r²SCAN+rVV10 run on EuGeS3 (P-1) finished: electron density of states mass = 1.6 m_e, effective density of conduction states at 300 K = 5.3e+19 per cm³, distance to the next conduction band of its spin = 0.00 eV, distance to the conduction bottom of the other spin = 0.08 eV, hole density of states mass = 15 m_e, effective density of valence states at 300 K = 1.5e+21 per cm³
DFT-r2SCAN run on TlLa₃O₆ (Cmc2₁) finished: electron density of states mass = 0.72 m_e, effective density of conduction states at 300 K = 1.5e+19 per cm³, distance to the next conduction band = 1.53 eV, hole mass = 4.3 m_e, hole density of states mass = 6.8 m_e, effective density of valence states at 300 K = 4.5e+20 per cm³
r²SCAN+U+rVV10 run on Rb₃HgMn₂Cl₉ (P3̄m1) finished: electron density of states mass = 0.38 m_e, effective density of conduction states at 300 K = 5.9e+18 per cm³, distance to the next conduction band of its spin = 2.41 eV, hole mass = 3.3 m_e, hole density of states mass = 9.7 m_e, effective density of valence states at 300 K = 7.5e+20 per cm³
r²SCAN+rVV10 run on Rb₂ZnTiS₄ (Fddd) finished: electron density of states mass = 2.5 m_e, effective density of conduction states at 300 K = 9.7e+19 per cm³, distance to the next conduction band = 0.00 eV, hole mass = 2.0 m_e, hole density of states mass = 2.9 m_e, effective density of valence states at 300 K = 1.2e+20 per cm³
r²SCAN+U run on Mg₂CrSbO₆ (P2₁/m) finished: electron density of states mass = 0.51 m_e, effective density of conduction states at 300 K = 9e+18 per cm³, distance to the next conduction band of its spin = 0.48 eV, distance to the conduction bottom of the other spin = 0.04 eV, hole mass = 3.7 m_e, hole density of states mass = 3.3 m_e
DFT-r2SCAN run on Ba8Sr3CaW4O24 (P-1) finished: electron density of states mass = 1.2 m_e, effective density of conduction states at 300 K = 3.3e+19 per cm³, distance to the next conduction band = 0.01 eV, hole mass = 6.5 m_e, hole density of states mass = 7.8 m_e, effective density of valence states at 300 K = 5.5e+20 per cm³
DFT-r2SCAN run on LiGd₂RuO₆ (P2₁/c) finished: electron density of states mass = 5.9 m_e, effective density of conduction states at 300 K = 3.6e+20 per cm³, distance to the next conduction band of its spin = 0.00 eV, hole mass = 5.0 m_e, hole density of states mass = 8.2 m_e, effective density of valence states at 300 K = 5.9e+20 per cm³
DFT-r2SCAN run on Cs₃Cu₅O₄ (P2₁/c) finished: electron density of states mass = 1.5 m_e, effective density of conduction states at 300 K = 4.6e+19 per cm³, distance to the next conduction band = 0.00 eV, hole mass = 6.7 m_e, hole density of states mass = 8.2 m_e, effective density of valence states at 300 K = 5.9e+20 per cm³
DFT-r2SCAN run on Ba₂ZnIrO₆ (Fm3̄m) finished: electron density of states mass = 1.8 m_e, effective density of conduction states at 300 K = 6e+19 per cm³, distance to the next conduction band of its spin = 0.31 eV, hole mass = 2.6 m_e, hole density of states mass = 3.2 m_e, effective density of valence states at 300 K = 1.4e+20 per cm³
r²SCAN+U run on La₄MnSi₃O₁₃ (P6₃) finished: electron density of states mass = 0.46 m_e, effective density of conduction states at 300 K = 7.9e+18 per cm³, distance to the next conduction band of its spin = 0.36 eV, distance to the conduction bottom of the other spin = 0.11 eV, hole mass = 26 m_e, hole density of states mass = 14 m_e
r²SCAN+U+rVV10 run on RbZnTiCl₆ (C2) finished: electron density of states mass = 19 m_e, effective density of conduction states at 300 K = 2.1e+21 per cm³, distance to the next conduction band of its spin = 0.07 eV, hole density of states mass = 18 m_e, effective density of valence states at 300 K = 1.9e+21 per cm³, distance to the next valence band of its spin = 1.53 eV
DFT-r2SCAN run on AgMoO₃F (P2₁/m) finished: electron density of states mass = 2.4 m_e, effective density of conduction states at 300 K = 9.4e+19 per cm³, distance to the next conduction band = 0.02 eV, hole mass = 2.2 m_e, hole density of states mass = 8.3 m_e, effective density of valence states at 300 K = 6e+20 per cm³
r²SCAN+rVV10 run on GaPSe2S2 (P1) finished: electron density of states mass = 0.85 m_e, effective density of conduction states at 300 K = 2e+19 per cm³, distance to the next conduction band = 0.81 eV, hole mass = 0.84 m_e, hole density of states mass = 1.0 m_e, effective density of valence states at 300 K = 2.5e+19 per cm³
r²SCAN+rVV10 run on GdAt2Cl (C2/m) finished: electron density of states mass = 40 m_e, effective density of conduction states at 300 K = 6.4e+21 per cm³, distance to the next conduction band of its spin = 0.02 eV, hole mass = 0.98 m_e, hole mass within layers = 1.2 m_e, hole density of states mass = 1.1 m_e
r²SCAN+rVV10 run on C₂₂H₃₂N₄O₄ (P1̄) finished: electron density of states mass = 3.8 m_e, effective density of conduction states at 300 K = 1.9e+20 per cm³, distance to the next conduction band = 0.01 eV, hole mass = 11 m_e, hole density of states mass = 8.2 m_e, effective density of valence states at 300 K = 5.9e+20 per cm³
r²SCAN+rVV10 run on Ba₂LaInSe₄ (P2/m) finished: electron density of states mass = 0.72 m_e, effective density of conduction states at 300 K = 1.5e+19 per cm³, distance to the next conduction band = 1.36 eV, hole mass = 0.40 m_e, hole density of states mass = 0.41 m_e, effective density of valence states at 300 K = 6.6e+18 per cm³